Calculated properties

Task: estimate the HISS result for an ultrathin sheet of CaO₄Cl₂ (Ccce) (layer count 2).
Answer: ionization energy 6.25 eV

Q: What does DFT-PBEsol give for a Hg₂SiS₄(100) slab (I4̄2m) (8.7 Å thin film)?
A: The ionization energy is 6.19 eV.